Computed values

According to PET-MAD-S 1.6 (machine-learned potential), MgYCuZn (space group F-43m, cubic) has a bulk modulus of 63 GPa.
At the PET-OMAD-S (machine-learned potential) level, TiSeTe (space group F-43m) shows a bulk modulus of 46 GPa.